At the r2SCAN+rVV10 level, a surface Ti atom (bonded to 5 N, and to N of the adsorbate; 0.1 Å below the adsorbate-free surface's top heavy atom) beside intact adsorbed imidazole on clean (100)-oriented TiN surface (coverage 0.86 per nm²) shows a distance from Ti to its nearest bonded N neighbour of 2.09 Å, a largest bonded Ti–N distance of 2.13 Å and a d(Ti–N_ads) of 2.25 Å.